Computed values

Q: What does r2SCAN+rVV10//rev-vdW-DF2 give for CH2CC* + O* → CHCC* + OH* on Ni(111) (remark: the same calculation in rev-vdW-DF2 missed its lab check)?
A: The activation energy relative to the separately adsorbed reactants is 1.28 eV.

Task: estimate the rev-vdW-DF2 with spin-orbit coupling result for an R-type MoSe2/WSe2 heterobilayer (MoSe2 on top) with AbA CaC stacking (planes listed from the bottom, A/B/C for anions, layers strained to share one in-plane unit cell, doped via symmetric top and back gates, Fermi-Dirac smearing of 300 K, atomic coordinates frozen) (remark: not checked against measurements).
Answer: electronic free energy minus that of the AbA BcB-stacked structure, both doped with 3×10¹³ holes per square centimeter 0.39 meV per unit cell, electronic free energy minus that of the AbA BcB-stacked structure, both doped with 1×10¹³ holes per square centimeter 0.90 meV per unit cell, electronic free energy minus that of the AbA BcB-stacked structure, both doped with 0.3×10¹³ holes per square centimeter 1.24 meV per unit cell, electronic free energy relative to AbA BcB stacking with no carriers 1.41 meV per unit cell, electronic free energy with respect to AbA BcB stacking under electron doping of 0.3×10¹³ cm⁻² 1.35 meV per unit cell and electronic free energy with respect to AbA BcB stacking under electron doping of 1×10¹³ cm⁻² 1.23 meV per unit cell